DFT results

Q: What does GGA-PBE give for Co_Fe^0 in CoFeNi (P3m1, trigonal) (27-atom supercell, referenced to the pure elements)?
A: The defect formation energy is -0.14 eV.

Task: estimate the LDA result for the (110) surface of zinc-blende CuCl (F-43m) (5.8 Å film) (remark: doubtful: it includes the strain energy of another functional's geometry).
Answer: surface energy σ 0.13 J m-2

Task: estimate the r²SCAN result for the (100) surface of C5HfSi4 (I-4, tetragonal) (t_film = 10.6 Å).
Answer: surface energy σ 3.78 J m-2

Task: estimate the RPBE result for the (11-20) surface of HfZr3 (P-6m2, hexagonal) (t_film = 6.4 Å) (remark: doubtful: it includes the strain energy of another functional's geometry).
Answer: surface energy σ 1.58 J m-2

Q: What does GGA-PBE give for the (110) surface of zinc blende InSb (F-43m, cubic) (t_film = 11.7 Å)?
A: The mean nearest-neighbour distance is 2.859 Å, the slab thickness between the outermost nuclei is 9.928 Å and the closest atom–atom distance is 2.840 Å.

Task: estimate the r²SCAN result for the (001) surface of beta-tin Si (I41/amd) (4.6 Å film) (remark: doubtful).
Answer: density of states N(E) averaged over approximately EF ± 0.2 eV 0.348 states/eV per atom

Task: estimate the GGA-PBE result for the (010) surface of MoNb2W (Cmm2, orthorhombic) (t_film = 9.2 Å).
Answer: E_vac − EF 4.55 eV

Q: What does HSEsol give for the (11-20) surface of InN2Sc (P3m1, trigonal) (t_film = 3.5 Å)?
A: The E_vac − E_VBM is 5.19 eV.

Q: What does HSE06@PBE give for a neutral O interstitial in MgZn4O5 (I-4) (30-atom cell)?
A: The theoretical largest energy gap near the Fermi level is 3.093 eV and the theoretical energy of the lowest unoccupied state relative to the highest occupied state is 3.093 eV.
In the lab, Zn0.8Mg0.2O (alloy, wurtzite, P63mc) shows an optical gap of 3.75 eV (film, 300 K, nominal composition, Mg fraction 0.1725 by EDX, Tauc plot of absorption).

Q: What does r²SCAN+D3(BJ) give for the (11-20) surface of GaAlSbAs (R3m) (6.3 Å film)?
A: The theoretical band gap is 0.36 eV.

Q: What does r²SCAN give for the (10-10) surface of Ti2Ga (P63/mmc) (15.5 Å film)?
A: The density of states N(E) averaged over approximately EF ± 0.2 eV is 1.271 states/eV per atom.

Q: What does GGA-PBEsol give for TaW2 (Fmmm)?
A: The a-axis length is 3.181 Å, the length of lattice vector b is 4.528 Å, the lattice parameter c is 13.49 Å, the mass density is 18.75 g/cc, the mean nearest-neighbour distance is 2.726 Å and the closest atom–atom distance is 2.705 Å.

Task: estimate the r²SCAN result for MoO8Pb2W (I-4, tetragonal) (remark: doubtful: it includes the strain energy of another functional's geometry).
Answer: ΔHf -2.05 eV per atom

Q: What does rev-vdW-DF2 give for a nanosheet of MoTe4W (Pmma, orthorhombic) (thickness of 2 layers)?
A: The E_vac − E_VBM is 4.97 eV.

Task: estimate the GGA-PBEsol result for the (11-20) surface of CdHgSTe (R3m, rhombohedral) (t_film = 6.6 Å).
Answer: electron affinity 4.10 eV

Task: estimate the vdW-DF-C09 result for the (10-10) surface of L11 NiCu (R-3m) (5.7 Å film).
Answer: E_vac − EF 4.86 eV

Task: estimate the vdW-DF result for a neutral Mg vacancy (4-fold site) in Mg2PtO4 (Imma) (28-atom cell, from the pure elements) (remark: doubtful: it includes the strain energy of another functional's geometry).
Answer: defect formation energy 7.20 eV

Q: What does r²SCAN give for Sb substituting for Sn (site 1 of 3) in Sn5Ge11 (Pmm2) (1 in 10)?
A: The density of states N(E) averaged over approximately EF ± 0.4 eV is 0.115 states/eV per atom.

Q: What does GGA-PBE give for the (001) surface of BRbSe3 (P21/c, monoclinic) (t_film = 5.9 Å)?
A: The electron affinity is 2.74 eV.

Task: estimate the HSE result for a thin film exposing the (100) face of O2Sn (≈11-Å-thick layer).
Answer: E_vac − E_VBM 8.27 eV

Task: estimate the HSE result for a nanosheet of PbTe2Zn (P63mc, hexagonal) (1-layer).
Answer: theoretical band gap 2.08 eV

Task: estimate the optB88-vdW result for the (110) surface of V2W3 (C2/m, monoclinic) (t_film = 4.1 Å).
Answer: density of states N(E) averaged over approximately EF ± 0.2 eV 1.140 states/eV per atom

Q: What does SevenNet-l3i5+D3(BJ) (machine-learned potential) give for BaSrF2Cl2 (Imma)?
A: The bulk modulus B0 is 46 GPa.

Q: What does GGA-PBE give for Hf_Zr^0 in HfO10Zr4 (I4/m, tetragonal) (45-atom supercell)?
A: The average outward relaxation of the first-neighbor shell around the defect is -0.007 Å and the displacement d_max of the most displaced host atom is 0.007 Å.